Calculated properties

According to RPBE//rev-vdW-DF2, the reaction Ni(CO)4* → Ni(CO)3* + CO* on Al/Ni-terminated NiAl(110) precovered with 3.2 CH3 per nm² (0.94 nm² cell) (remark: the clean surface was searched harder than the layer; the clean surface's value is doubtful) has a transition-state destabilization relative to the clean surface, both energies referenced to the gas (positive = less stable) of 0.21 eV. At the r2SCAN+rVV10 level, a short-circuited TiN(111)/Hf₀.₅Zr₀.₅O₂(001)/TiN(111) capacitor with a polar Pca2_1 film and Ti-terminated electrodes (8 cation planes thick, ordered alloy, rock-salt TiN strained to fit the film, abrupt single-domain model, polarization counted from cubic fluorite, with Ta in place of all the outermost cations and 1/2 O added for each outermost cation at its top interface, polarized toward the top interface) (remark: not checked against measurements) shows a zero-field OOP polarization of the mid-film geometry (ref. cubic fluorite) of 56.4 μC cm⁻², an electric displacement at the centre of the film of 57.0 μC cm⁻², an out-of-plane lattice strain in the center of the film relative to bulk under the same in-plane strain of -0.2 % and an average out-of-plane polar cation–anion displacement in the bulk of 0.29 Å. According to TASK, C on Si's site with added H near the interface of HfO2 on Si(001) (3.2 Å into the Si from interface 1, the upper (001) face of Si against HfO2) (remark: one site in one model; one charge is only metastable; the passivant doesn't stay bonded at the defect; its depth differs with its charge; the same calculation in HSE06 missed its lab check) has a thermodynamic transition level ε(+1/0) relative to the Si valence band maximum of 1.38 eV. According to HSE06 hybrid DFT, Al on Hf's site next to W on Hf's site in monoclinic HfO2 (P21/c) (charge -2, spin 3/2, about C1 symmetry, nucleus: O with 3 Hf at 2.14 to 2.27 Å and 1 W at 2.20 Å, 2.2 Å from the atom with the most spin) has an atomic p spin population ρ_p (PAW sphere) of 0.020 electrons. According to r2SCAN with HSE06 band edges + a polaron self-interaction correction, Hf on the Al site (HfAl) in ordered In₀.₂₅Al₀.₇₅As (P-43m) (ordered phase of the alloy) (remark: such peaks were too low in GaN; this method missed its lab check on levels) has a peak photon energy emitted if hole capture by the 0 charge state is radiative of 1.50 eV. According to harmonic transition-state theory on r2SCAN+rVV10//rev-vdW-DF2, the reaction SiI* → I* + Si* on Co/Si-terminated CoSi2(110) (remark: the same calculation in rev-vdW-DF2 missed its lab check on barriers) has a log10 k_f(200 °C) in s⁻¹ of 7.0, a log10 k_f(300 °C) in s⁻¹ of 8.0, a log10 k_f(400 °C) in s⁻¹ of 8.7 and a log10 of the reverse reaction rate per site in s⁻¹ at unit coverages and 300 °C of 8.5. At the PBEsol on HSE06 geometries level, Ag on the Al site (AgAl) in alpha-aluminum oxide (R-3c) (spin-1 center in the 0 charge state, symmetry close to C3) shows a N↑ − N↓ summed over all Ag atoms of 0.77 electrons, a N↑ − N↓ summed over all Al atoms of 0.01 electrons and a N↑ − N↓ summed over all O atoms of 1.22 electrons. According to rev-vdW-DF2, SiH₂I on Si-terminated NiSi₂(111) with 15.6 Ni atoms per nm² preadsorbed (simulation cell of 1.15 nm² in the surface plane) (remark: this method missed its lab check on clean surfaces) has a ΔE_form with SiH₄, HI and H₂ gases as the energy reference of -2.93 eV and a change in adsorption energy relative to the clean surface (positive = weaker binding) of -1.37 eV. According to RPBE//r2SCAN+rVV10, the ligand transfer F* + In(CH3)3 → CH3* + InF(CH3)2, which hands CH3 to a top Al atom (originally bonded to 5 F) on α-AlF3(01-12) at its fivefold site (1.92 nm² cell) (remark: not checked against measurements) has an adsorption energy before reaction (negative if bound) of -0.56 eV, an energy of the separated products relative to the separated reactants of 1.50 eV, a reaction energy before product desorption, relative to the separated reactants of 0.30 eV and a desorption energy of the product molecule of 1.20 eV. According to optB88-vdW//rev-vdW-DF2, the reaction Co(CO)3(NO)* → Co(CO)2(NO)* + CO* on Al/Co-terminated CoAl(110) precovered with 14.3 Al per nm² (0.91 nm² cell) (remark: the same calculation in rev-vdW-DF2 missed its lab check on clean surfaces' barriers; the surface itself rearranges; the layer rearranges into a lower form than its reference; an adsorbed state may be short-lived; only an estimate, as no saddle converged) has an energy barrier for the surface reaction from the adsorbed initial state of 0.21 eV. According to r2SCAN+rVV10, a freestanding (-111)-oriented monoclinic HfO₂ (P21/c) thin film with a thickness of 6 cation layers (2 H₂O on each face, 2 Y_Hf + 1 V_O per 44 Å² cell, dopants in the subsurface cation layer) (remark: not checked against measurements) has a layer-resolved mean bond-vector change on doping, cation layer 1 from the dopant side of 0.48 Å, a layer-resolved mean bond-vector change on doping, cation layer 2 from the dopant side of 0.47 Å, a layer-resolved mean bond-vector change on doping, cation layer 3 from the dopant side of 0.19 Å, a layer-resolved mean bond-vector change on doping, cation layer 4 from the dopant side of 0.09 Å, a layer-resolved mean bond-vector change on doping, cation layer 5 from the dopant side of 0.04 Å and a layer-resolved mean bond-vector change on doping, cation layer 6 from the dopant side of 0.02 Å. According to r2SCAN meta-GGA, I trapped at a vacancy of O in IrO2 (P42/mnm) (I next to 4 Ir and 6 O) (remark: not checked against measurements; the small cell strains the interstitial, raising its energy) has a binding energy of interstitial iodine to the vacancy excluding ZPE (positive for attraction) of 4.74 eV and an interstitial I–vacancy binding energy including zero-point energy (positive = attractive) of 4.74 eV. According to HSE06//r2SCAN+rVV10, the removal of one surface atom as NH3(g) on initially bare (10-10)-oriented GaN after a surface uptake of 3.0 × 10¹⁴ HBr/cm² (lateral cell area of 0.99 nm²) (remark: not checked against measurements; an upper bound) has a lowest removal energy found among the sites, with any ligands supplied by the surface of 5.54 eV. According to RPBE, oxygen diffusion along the coincidence-site-lattice interface between aluminum (111) and titanium-terminated TiN(111) (periodic interface cell with 13:12 surface cells, 16.1° between the lattices, TiN strain -1.7% × -1.7%) (remark: the same calculation in r2SCAN missed its lab check; an idealized interface) has an E_segr vs the solute in its ground-state site in bulk Al (<0 = bound) of -0.41 eV. At the r2SCAN+rVV10 level, Al-doped, O-deficient tetragonal ZrO₂ (P42/nmc) with Al on 12.5% of cation sites and compensating vacancies on 3.12% of O sites (in-plane lattice fixed to the polar phase's (111) plane at -2% biaxial strain, most stable orientation of this phase, one Zr₂₈Al₄O₆₂ special quasirandom structure) (remark: not checked against measurements; the tetragonal cell is distorted, and is tetragonal only on average) shows a mean high-frequency relative permittivity of 4.82. At the HSE06 hybrid DFT level, S on the O site (SO) in rutile stannic oxide (P4₂/mnm) (neutral charge state) shows a minimum principal value of the onsite force-constant tensor Φ_ii of the sulfur atom of 4.2 eV/Å², an on-site IFC of S (intermediate axis) of 18.7 eV/Å² and an on-site IFC of S (stiffest axis) of 32.4 eV/Å².